DFT results

Task: estimate the r2SCAN meta-GGA result for the dilute limit of N doping in Ti2Mo2C3 (space group No. 12).
Answer: solution energy of N on the C site -2.25 eV, enthalpy of solution of N substituting for C at the solubility limit 0.43 eV and N_C defect relaxation volume ΔV_rel -1.4 Å^3

Task: estimate the r2SCAN+U result for the (20-1) surface of KFeTi3O8 (space group Cm).
Answer: H adsorption energy at an anion site -0.08 eV

Q: What does HSE06 hybrid DFT give for Ag2CdSiO4 (space group No. 82)?
A: The calculated energy band gap is 1.24 eV.

Task: estimate the r2SCAN meta-GGA result for ZnS2O6F2 (space group R-3).
Answer: compression modulus 13 GPa

Task: estimate the r2SCAN+rVV10, against HSE06's band edges result for the phosphorus interstitial (P_i) in hafnium diselenide (space group No. 164).
Answer: EC − ED 0.55 eV, acceptor level above the VBM 0.61 eV and ionization energy of the deepest defect level, measured from the nearer band edge 0.55 eV

Task: estimate the r2SCAN meta-GGA result for bismuth oxide(110) (space group No. 56).
Answer: surface energy σ 0.20 J m-2

Task: estimate the r2SCAN meta-GGA result for HfIrSn (space group P-62m).
Answer: rms Fermi velocity 6.24 10⁵ m/s, ħω_p,a 0.84 eV, b-axis plasma frequency 0.84 eV and c-axis plasma frequency 5.00 eV

Task: estimate the r2SCAN+rVV10 result for La4Ru (space group No. 62).
Answer: compression modulus 29 GPa

Q: What does r2SCAN meta-GGA give for Ga24HfGe5O48(101) (space group No. 10)?
A: The IP is 8.10 eV.

Task: estimate the r2SCAN meta-GGA result for Ge5Se4S (space group No. 12).
Answer: average volume per atom 21.7 Å³/atom

Task: estimate the r2SCAN meta-GGA result for Tm2Be2GeO7(100) (space group No. 113).
Answer: surface energy σ 1.27 J m-2

Task: estimate the QSGW with the vertex result for spinel tin nitride.
Answer: vertex-corrected QSGW band gap 1.99 eV and minimum direct band gap from QSGW with vertex corrections 2.01 eV
In the lab, it shows a band gap of 1.55 eV (γ, spinel).